r²SCAN predicts that GaTaZrC [#187] has an electronic density of states near the Fermi level (within about 0.4 eV) of 0.363 states/eV per atom.